With r2SCAN+rVV10, we obtain for a film of Cu₂SnTe₃(010) on PtO₂(010) a shortest distance across of 1.93 Å and an interface dipole of -2.32 eV.

With r2SCAN+rVV10 with HSE06 band edges, we obtain for the RbBr(110)/Bi₂MgO₆(110) heterojunction, lattice match 2 a valence offset (film less substrate) of -0.157 eV and a conduction offset (film less substrate) of 4.13 eV.

With r2SCAN+rVV10, we obtain for a film of Ag(111) on AlP(111)A (remark: this method failed a lab check: work of separation) a work of separation of 1.23 J/m².

Calculations on Mo0.5W0.5S2 on WSeS with r2SCAN+rVV10 yield a binding energy of 17.7 meV/Å², a spacing of 3.38 Å and an interface dipole of 0.0165 eV.

Calculations on orthorhombic ZnSiN2 [Pna21] with r²SCAN yield a theoretical band gap of 3.87 eV.

With r2SCAN+rVV10, we obtain for a film of Nb₃Si₂(110) on MgCl₂(0001) (remark: this method failed a lab check: work of separation) a work of separation of 0.254 J/m².

Calculations on Fm-3m Pd(100) on R-3m LaCuO2(01-12) with r2SCAN+rVV10 yield a shortest distance across of 2.16 Å and an interface dipole of 1.58 eV.

With r2SCAN+rVV10 with HSE06 band edges, we obtain for the SrNb₂O₆(101)/WSe₂(0001) heterojunction a valence offset (film less substrate) of -2.99 eV and a conduction offset (film less substrate) of 0.103 eV.

With r²SCAN, we obtain for AuSc on an Al₂O₃ substrate (remark: a learned potential made the glass; this method failed a lab check: effective work function on HfO₂) an effective work function of 3.62 eV.

Calculations on P63/mmc C(0001) on R-3m Ba3P2O8(0001) with r2SCAN+rVV10 with HSE06 band edges (remark: this method failed a lab check: a barrier's change between two metals on one substrate) yield an electron barrier of 5.87 eV and a hole barrier of 1.19 eV.

With HSE, we obtain for monoclinic Pb₂O₃ (lead sesquioxide) [P2₁/c] a complexity factor of the electrons in HSE06 of 2.5, an electron mass in HSE06, in the lightest direction of 0.58 mₑ, an electron mass in HSE06, in the heaviest direction of 5.25 mₑ, a least vertical distance from the electrons' band to the next, near its edge, in HSE06 of 0.87 eV, an assured complexity factor of the electrons in HSE06 of 2.5 and an assured density-of-states mass of the electrons in HSE06 of 2.27 mₑ.

With r2SCAN+rVV10, we obtain for Fm-3m MgS(100) on C2/c Y2MoO6(010) a work of separation of 1.39 J/m², a shortest distance across of 1.93 Å and an interface dipole of -0.119 eV.

With r²SCAN, we obtain for Zr₃Ti on an Al₂O₃ substrate (remark: a learned potential made the glass; this method failed a lab check: effective work function on HfO₂) an effective work function of 3.69 eV.

With r2SCAN+rVV10 with HSE06 band edges, we obtain for Fm-3m Ag(110) on F-43m GaN(110), fit 2 (remark: this method failed a lab check: a barrier's change between two metals on one substrate) an electron barrier of 1.07 eV and a hole barrier of 1.94 eV. Experiment gives Ag on GaN a Schottky barrier for electrons of 0.95 eV ((01-10) face, n-type, UHV cleaved, secondary electron threshold).

With HSE06 with spin–orbit coupling, we obtain for In0.25Al0.75N/GaN on GaN(0001) a theoretical first layer's gap of 3.57 eV and a theoretical second layer's gap of 3.22 eV.

With r2SCAN+rVV10 with HSE06 band edges, we obtain for MgCu₂(110) on an AlAs(110) substrate (remark: this method failed a lab check: a barrier's change between two metals on one substrate) an electron barrier of 0.689 eV and a hole barrier of 1.29 eV.

Calculations on SnSr on a ZrO₂ substrate with r2SCAN with HSE06 band edges (remark: a learned potential made the glass; doubtful) yield a hole barrier of 4.35 eV.

Calculations on the BaBiO₃(111)/RbErS₂(10-14) heterojunction with r2SCAN+rVV10 with HSE06 band edges (remark: 4f levels left out) yield a valence offset (film less substrate) of -0.0393 eV and a conduction offset (film less substrate) of -2.61 eV.

Calculations on a film of CdZnTe₂(100) [zincblende (110)] on cubic GaN(110) with r2SCAN+rVV10 yield a work of separation of 0.989 J/m², a shortest distance across of 2.02 Å and an interface dipole of 0.0595 eV.

With r2SCAN+rVV10 with HSE06 band edges, we obtain for the SiB₃(010)/AlSb(110) heterojunction a valence offset (film less substrate) of -0.671 eV and a conduction offset (film less substrate) of -0.0363 eV.

Calculations on a film of Nb₄AlC₃(0001) on RbN₃(100) with r2SCAN+rVV10 (remark: this method failed a lab check: work of separation) yield a work of separation of 1.76 J/m².

With HSE06 with spin–orbit coupling, we obtain for the InP/Hg₀.₂₅Cd₀.₇₅S₀.₃₇₅Se₀.₆₂₅ interface, coherently strained to (110)-oriented InP (remark: this method failed a lab check: barrier for electrons) an electron barrier from the first layer into the second of -0.519 eV.

Calculations on InAlN2 [Pna21] with r²SCAN yield a bulk modulus of 174 GPa.

With r2SCAN+rVV10 with HSE06 band edges, we obtain for the TeO₂(101)/FeF₂(001) heterojunction a valence offset (film less substrate) of -2.17 eV and a conduction offset (film less substrate) of -1.76 eV.

Calculations on orthorhombic Al1 In2 N3 [Cmc2₁] with r2SCAN+rVV10, without spin-orbit coupling, over all directions yield a mean electron effective mass of 0.16 electron masses.

With r²SCAN, we obtain for Ti3O4 [I4/mmm] (remark: the crystal is unstable) an energy given off on taking up solid Cu of 0.07 eV per Cu atom.

With r2SCAN+rVV10 with HSE06 band edges, we obtain for the ZrGeO₄(001)/SnO₂(100) heterojunction a valence offset (film less substrate) of -0.166 eV and a conduction offset (film less substrate) of 2.80 eV.

Calculations on 1L-HfS₂/1L-MoSeS with r2SCAN+rVV10 with HSE06 band edges (remark: this method failed a lab check: barrier for holes) yield a hole barrier from the lower sheet into the upper of 0.574 eV.

With r2SCAN+rVV10 with HSE06 band edges, we obtain for the monoclinic HfZrO₄(102) [ferroelectric hafnia (210)]/CuAlS₂(101) heterojunction a valence offset (film less substrate) of -3.37 eV and a conduction offset (film less substrate) of -0.789 eV.

With r2SCAN+rVV10 with HSE06 band edges, we obtain for P63/mmc Hf(10-11) on Cmcm Sr2Ta2O7(010) (remark: this method failed a lab check: a barrier's change between two metals on one substrate) an electron barrier of -0.122 eV and a hole barrier of 4.48 eV.

With r2SCAN+rVV10, we obtain for a film of ilmenite-type CaSnO₃(0001) on La₂Pd₂O₅(110) a work of separation of 1.46 J/m², a shortest distance across of 2.25 Å and an interface dipole of -1.85 eV.

Calculations on orthorhombic O1 S3 Sr4 [Pmn2₁] with r²SCAN yield a density of 3.18 g/cm³, an energy above competing phases of 200 meV/atom and a cohesive energy of 4.74 eV/atom.